When Cl6OsTl2 (I4/mmm, No. 139) is calculated with r2SCAN+rVV10, the field gradient Vzz (Tl) is -2.96 ×10²¹ V/m² and the field gradient's asymmetry (Tl) is 0.00.

When Hf2Al4C5 (R-3m) is calculated with DFT-HSE06, the theoretical band gap is 0.0 eV.

We ran DFT-r2SCAN on Ga2In5Y4 (P2/m, No. 10) and found that its resistivity times mean free path along worst axis is 36.6 ×10⁻¹⁶ Ω m².

When orthorhombic O3RuSr is calculated with DFT-HSE06, the theoretical band gap is 0.7 eV. In experiments on it, the band gap is 0 eV (a metal, no gap).